First-principles data

Crystal  Case  Method  Remark  Mean ICOHP of the intact back bonds to Mg before the modification (surface O bonded to 1 H of the added atoms) [eV]  Mean ICOHP of the intact back bonds to Mg after the modification (surface O bonded to 1 H of the added atoms) [eV]
initially bare MgO(100), after adsorbing 11.4 HCl per nm²  1.41 nm² cell  r²SCAN+rVV10  a rebuilt layer, which a real surface needn't reach; from a provisional projection  -1.45  -1.22